Formula	System	Theory	Remark	Quadrupole coupling C_Q of ¹⁷O [MHz]
amorphous In-Ga-Zn oxide (In:Ga:Zn = 1:3:2)	O atom (bonded to 2 Ga and 1 Zn; 3.99 Å from the defect) at an O vacancy holding one H (charge +1; as H on metal; the missing O was bonded to 3 Ga; nearest metals Ga at 1.7 Å, Ga at 1.9 Å, Ga at 2.0 Å, Zn at 3.5 Å and Zn at 3.5 Å)	LAK on r²SCAN geometries	such values missed their lab check; a learned potential made the glass	4.97